DFT results

Calculations on a shorted capacitor of wurtzite Al0.86B0.14N (0001) between Mo-ended MoN(0001) electrodes (8 cation planes thick, ordered alloy with zigzag chains of the rarer cation, NiAs-type MoN strained to fit the film, single domain) with PBEsol on r2SCAN+rVV10 geometries (remark: not checked against measurements; the electrode is strained by up to 6.4%; an interface reacted) yield an out-of-plane internal field E<sub>int</sub> in the film (positive if parallel to the polarization) of 1.0 MV/cm.
Calculations on a short-circuited TiN(111)/Hf<sub>0.5</sub>Zr<sub>0.5</sub>O<sub>2</sub>(001)/TiN(111) capacitor with a polar Pca2_1 film and Ti-terminated electrodes (8 cation planes thick, ordered alloy, rock-salt TiN strained to fit the film, abrupt single-domain model, polarization counted from cubic fluorite, with Zr in place of all the outermost cations at its top interface, polarized away from the top interface) with r2SCAN+rVV10 (remark: not checked against measurements; the film became distorted at an interface) yield an out-of-plane internal field E<sub>int</sub> in the film (positive if parallel to the polarization) of -3.4 MV/cm.
Calculations on a zero-bias MIM junction of FE Hf<sub>0.5</sub>Zr<sub>0.5</sub>O<sub>2</sub>(001) (Pca2_1) with W(110) on both sides (8 cation planes thick, ordered alloy, bcc W strained to fit the film, single domain, polarization counted from cubic fluorite, with Ga in place of all the outermost cations and 1/2 O removed for each outermost cation at its top interface, polarized away from the top interface) with RPBE on r2SCAN+rVV10 geometries (remark: not checked against measurements; an interface reacted) yield an out-of-plane internal field E<sub>int</sub> in the film (positive if parallel to the polarization) of -4.7 MV/cm.
Calculations on a tetragonal P4mm BaTiO<sub>3</sub>(001) ferroelectric capacitor with Pt(001) electrodes under short-circuit boundary conditions (17 cation planes thick, ending in TiO2, fcc Pt strained to fit the film, abrupt single-domain model, with Nb in place of all the outermost cations at its top interface, polarized toward the top interface) with LDA on r2SCAN+rVV10 geometries (remark: not checked against measurements; a band edge may be pinned at the Fermi level) yield an out-of-plane internal field E<sub>int</sub> in the film (positive if parallel to the polarization) of 0.5 MV/cm.
With PBEsol on r2SCAN+rVV10 geometries, we obtain for a shorted capacitor of polar (Pca21) HfO2 (111) between Ru(0001) electrodes (6 cation planes thick, hcp Ru strained to fit the film, abrupt single-domain model, polarization counted from cubic fluorite, with 1/2 N added for each outermost cation at its top interface, polarized toward the top interface) (remark: not checked against measurements) an out-of-plane internal field E<sub>int</sub> in the film (positive if parallel to the polarization) of 2.2 MV/cm.
With r2SCAN+rVV10, we obtain for a short-circuited TaN(111)/Hf<sub>0.5</sub>Zr<sub>0.5</sub>O<sub>2</sub>(001)/TaN(111) capacitor with a polar Pca2_1 film and Ta-terminated electrodes (8 cation planes thick, ordered alloy, rock-salt TaN strained to fit the film, abrupt single-domain model, polarization counted from cubic fluorite, with 1/2 O added for each outermost cation at its top interface, polarized away from the top interface) (remark: not checked against measurements; an electrode reconstructed) an out-of-plane internal field E<sub>int</sub> in the film (positive if parallel to the polarization) of 6.2 MV/cm.
With RPBE on r2SCAN+rVV10 geometries, we obtain for wurtzite Ga<sub>0.67</sub>Sc<sub>0.33</sub>N(0001) sandwiched between short-circuited B-terminated TiB<sub>2</sub>(0001) electrodes (8 cation planes thick, ordered alloy with zigzag chains of the rarer cation, AlB2-type TiB2 strained to fit the film, single domain) (remark: not checked against measurements; the electrode is strained by up to 5.3%; an electrode reconstructed; an interface reacted) an out-of-plane internal field E<sub>int</sub> in the film (positive if parallel to the polarization) of 4.8 MV/cm.
With r2SCAN+rVV10, we obtain for a shorted capacitor of wurtzite Al0.67Sc0.33N (0001) between Mo(110) electrodes (8 cation planes thick, ordered alloy with zigzag chains of the rarer cation, bcc Mo strained to fit the film, single domain, with Ga in place of all the outermost cations at its top interface, polarized toward the top interface) (remark: not checked against measurements) an out-of-plane internal field E<sub>int</sub> in the film (positive if parallel to the polarization) of 6.3 MV/cm.
With LDA on r2SCAN+rVV10 geometries, we obtain for the Mo(110)/w-Zn<sub>0.67</sub>Mg<sub>0.33</sub>O(0001)/Mo(110) capacitor in short circuit (8 cation planes thick, ordered alloy with zigzag chains of the rarer cation, bcc Mo strained to fit the film, single domain) (remark: not checked against measurements; the electrode is strained by up to 5.3%; an interface reacted; carriers spilled into the film in r2SCAN+rVV10, so barriers and fields reflect a pinned band edge, not the interface) an out-of-plane internal field E<sub>int</sub> in the film (positive if parallel to the polarization) of 2.8 MV/cm.
With LDA on r2SCAN+rVV10 geometries, we obtain for a zero-bias MIM junction of FE Hf<sub>0.5</sub>Zr<sub>0.5</sub>O<sub>2</sub>(001) (Pca2_1) with Mo(110) on both sides (8 cation planes thick, ordered alloy, bcc Mo strained to fit the film, abrupt single-domain model, polarization counted from cubic fluorite, with Al in place of the metal of the electrode's first plane at its top interface, polarized toward the top interface) (remark: not checked against measurements) an out-of-plane internal field E<sub>int</sub> in the film (positive if parallel to the polarization) of -4.4 MV/cm.
With LDA on r2SCAN+rVV10 geometries, we obtain for a short-circuited TiN(111)/ZrO<sub>2</sub>(001)/TiN(111) capacitor with a polar Pca2_1 film and Ti-terminated electrodes (8 cation planes thick, rock-salt TiN strained to fit the film, abrupt single-domain model, polarization counted from cubic fluorite, with 1/2 O added for each outermost cation at its top interface, polarized toward the top interface) (remark: not checked against measurements) an out-of-plane internal field E<sub>int</sub> in the film (positive if parallel to the polarization) of -2.5 MV/cm.
Calculations on a shorted capacitor of tetragonal (P4mm) BaTiO3 (001) between Cr(001) electrodes (16 cation planes thick, ending in TiO2 below and BaO above, bcc Cr strained to fit the film, abrupt single-domain model, polarized away from the top interface, reached by spontaneous reversal from the opposite polarity) with PBEsol on r2SCAN+rVV10 geometries (remark: not checked against measurements; carriers spilled into the film in r2SCAN+rVV10, so barriers and fields reflect a pinned band edge, not the interface) yield an out-of-plane internal field E<sub>int</sub> in the film (positive if parallel to the polarization) of 1.7 MV/cm.
Calculations on a shorted wurtzite-Al<sub>0.67</sub>Sc<sub>0.33</sub>N (0001) capacitor with Pt(111) as the lower and Pd(111) as the upper electrode (8 cation planes thick, ordered alloy with zigzag chains of the rarer cation, fcc Pt and fcc Pd strained to fit the film, abrupt single-domain model, polarized away from the top interface) with TASK on r2SCAN+rVV10 geometries (remark: not checked against measurements) yield an out-of-plane internal field E<sub>int</sub> in the film (positive if parallel to the polarization) of 0.7 MV/cm.
Calculations on a shorted capacitor of polar (Pca21) Hf0.5Zr0.5O2 (001) on Ti-ended TiN(111) and under Pd(111) (8 cation planes thick, ordered alloy, rock-salt TiN and fcc Pd strained to fit the film, abrupt single-domain model, polarization counted from cubic fluorite, polarized away from the top interface) with PBEsol on r2SCAN+rVV10 geometries (remark: not checked against measurements; the top electrode is strained by up to 5.4%; the film became distorted at an interface) yield an out-of-plane internal field E<sub>int</sub> in the film (positive if parallel to the polarization) of -8.7 MV/cm.
Calculations on a short-circuited ZrN(111)/Hf<sub>0.5</sub>Zr<sub>0.5</sub>O<sub>2</sub>(001)/ZrN(111) capacitor with a polar Pca2_1 film and N-terminated electrodes (8 cation planes thick, ordered alloy, rock-salt ZrN strained to fit the film, abrupt single-domain model, polarization counted from cubic fluorite) with r2SCAN+rVV10 (remark: not checked against measurements; the electrode is strained by up to 6.7%; an electrode reconstructed) yield an out-of-plane internal field E<sub>int</sub> in the film (positive if parallel to the polarization) of 2.8 MV/cm.
Calculations on a short-circuited HfN(111)/HfO<sub>2</sub>(001)/HfN(111) capacitor with a polar Pca2_1 film and N-terminated electrodes (8 cation planes thick, rock-salt HfN strained to fit the film, abrupt single-domain model, polarization counted from cubic fluorite) with LDA on r2SCAN+rVV10 geometries (remark: not checked against measurements; the electrode is strained by up to 5.8%; an electrode reconstructed) yield an out-of-plane internal field E<sub>int</sub> in the film (positive if parallel to the polarization) of 1.7 MV/cm.